DFT results

PBEsol run on cubic CuPZn (space group F-43m, no. 216) finished: atomic volume = 14.6 Å³ per atom